Simulation summary

Compound  Symmetry  Case  Functional  Remark  Result
Pb$_2$ClF$_5$  I4mm  -  GLLB-SC  -  m$_h$* (harmonic average over directions) 0.957 m_e
Sr-Cu-Zn compound Sr$_2$Cu$_2$Zn  C2/m  Li-on-Cu substitution, 1/14 substitution  DFT (PBEsol)  -  DOS near E$_F$ (about ±0.4 eV) 0.566 states/eV per atom
Ni$_7$Ge$_2$Si (100)  I4/mmm  t$_{film}$ = 7.2 Å  HISS  -  DOS near E$_F$ (about ±0.2 eV) 0.370 states/eV per atom
ZrCoZn  P-62m  (10-10) surface, 11.7 Å film  DFT (PBEsol)  -  work function φ 3.74 eV
Fe-Rh-Pd compound Fe$_4$RhPd$_4$  I4/mmm  -  DFT (PBEsol)  -  total magnetic moment per atom 1.48 μB/atom
TaPt2  Cmcm  (001) surface, 4.7 Å film  HSE06 hybrid DFT  doubtful: it includes the strain energy of another functional's geometry  surface formation energy 1.97 J m⁻²
calcium gold copper germanide CaAuCuGe$_2$  I$\bar{4}$m2  neutral Cu vacancy, 25-atom supercell, elemental reference states  AM05  doubtful: it includes the strain energy of another functional's geometry  formation energy 0.72 eV
SnGe$_3$S$_2$Se$_2$  Cm  neutral Li interstitial, 32-atom supercell, elemental reference states  rVV10  -  formation energy -0.31 eV
ScTaO4  P21  N substituting for O (site 4 of 4), 12.5% N  WC  -  net spin magnetisation per cell 1 Bohr magnetons; max. atomic spin moment m$_s$ 0.250 Bohr magnetons
CaTa3O8  Cm  -  MACE-MPA-0 (machine-learned potential)  -  atomic volume 14.8 Å3/atom
Ta-Mo compound Ta$_6$Mo  -  thin film exposing the (10$\bar{1}$1) face, thickness ≈ 8 Å, indexed as {653} in the underlying cubic cell, Hf substituted for the outermost Ta  vdW-DF2  -  work function φ 3.35 eV
Ti2NbRuAl4  Pmmm  neutral H interstitial, 32-atom cell, from the pure elements  HSE06 hybrid DFT  doubtful: it includes the strain energy of another functional's geometry  formation energy 0.10 eV
Zr3TiS8  R-3m  sheet, 1 layer  DFT-LDA  -  ionization potential (IP) 6.41 eV
Zn$_3$MgSeTe$_3$ (010)  Cm  t$_{film}$ = 4.3 Å  HISS  -  electron affinity (EA) 2.70 eV
Ti-Ru-Al compound Ti$_6$Ru$_7$Al$_{16}$  Fm$\bar{3}$m  neutral Al vacancy (13-fold site), 29-atom supercell, elemental reference states  HSE06 hybrid DFT  doubtful: it includes the strain energy of another functional's geometry  formation energy 2.34 eV
gold cobalt sulfide AuCoS$_2$  R$\bar{3}$m  -  r2SCAN meta-GGA  -  a-axis length 3.357 Å; c-axis lattice parameter 20.69 Å; theoretical density 7.896 g cm⁻³; average distance from each atom to its closest neighbor 2.263 Å; minimum atomic pair distance r$_{min}$ 2.247 Å